- OH-terminated amorphous SiO2 (4.1 OH nm⁻²), reaction [CHO2]* + Ru(EtCp)2 → EtCp* + [CHO2]Ru(EtCp) (Ru(EtCp)2 = bis(ethylcyclopentadienyl)ruthenium) at a full inhibitor layer of HCOOH (bound by HCOOH + OH* → CHO2* + H2O; 4.1 per nm²), less one molecule per cell,, 1.45 nm² periodic slab, gas held at 10 Pa: transition-state theory on optB88-vdW//r²SCAN+rVV10 (remark: not checked against measurements; from a constrained structure, not a true saddle; one patch of a glass that a learned potential made; the constraint may raise the top; the slab has a lower form; with estimated vibrations) log10 of the rate constant of the reaction from the adsorbed state in s⁻¹ (250 °C) -20.9